DFT results

Calculations on GaSb with −1.2% applied strain with VASP (HSE06, coarse mesh) yield a radiative coefficient B of 2.68 10⁻¹⁰ cm³/s, a log10 of the direct electron Auger coefficient Cn of -31.75 cm⁶/s, a log10 of the direct hole Auger coefficient Cp of -28.10 cm⁶/s and a height of the lowest X or L valley of 0.101 eV.